First-principles data

When YCo5 (P6/mmm) is measured, the saturation moment per atom is 1.39 μB (CaCu5 type, 4.2 K). With DFT-r2SCAN, we obtain for YCo5 intermetallic (space group P6/mmm) a net magnetization of 1.31 Bohr magnetons per atom.
Calculations on the (10-10) surface of Sr2Ni3 intermetallic (space group P-3m1) (7.0 Å film) with TM yield a net magnetization of 0.24 Bohr magnetons per atom.